{"formula": "tetragonal intermetallic Nb5Pd4Au", "sg": "P4/mmm, tetragonal", "xc": "r²SCAN+D3(BJ)", "remark": "doubtful: it includes the strain energy of another functional's geometry", "formation energy [eV atom⁻¹]": -0.3}
{"formula": "L12 Pd3Sn", "sg": "Pm-3m", "case": "Rh substituting for Sn, 1 in 8", "xc": "DFT (PBEsol)", "remark": "doubtful: the moment doesn't fit the electron count, so bands are partly filled on this k-mesh", "net spin magnetization integrated over the cell [μB]": 0.540, "maximum atom-resolved spin moment [μB]": 0.094}
{"formula": "trigonal Ti4V2C3N3", "sg": "P3m1, trigonal", "case": "O atom occupying a N lattice site (O_N) (site 2 of 3), 16.7% O substitution", "xc": "r2SCAN meta-GGA", "electronic DOS in a window of about ±0.4 eV centered on the Fermi energy [states/eV per atom]": 0.450}
{"formula": "tetragonal ordered Ba0.25Ca0.75Se", "sg": "P4/mmm, tetragonal", "xc": "EV93", "remark": "doubtful", "me* [m0]": 0.46}
{"formula": "SrLaTeSe", "sg": "R3m", "case": "(11-20) surface, 11.0 Å film", "xc": "r2SCAN meta-GGA", "γ_surf [J/m²]": 0.8}
{"formula": "orthorhombic In2AlGa2As4Bi", "sg": "C222_1, orthorhombic", "xc": "DFT (PBEsol)", "ΔH_mix relative to In2Al3As4Bi (I-4m2) and In2Ga3As4Bi (I-4m2) [meV per atom]": 7.621}
{"formula": "Ba2Ti3Se8", "sg": "C2/m", "case": "(110) surface, 13.2 Å film", "xc": "r2SCAN meta-GGA", "conduction band minimum below the vacuum level [eV]": 3.7}
{"formula": "trigonal niobium platinum sulfide (NbPt3S8)", "sg": "P-3m1, trigonal", "xc": "HSE06+D3(BJ)", "formation energy [eV atom⁻¹]": -0.6}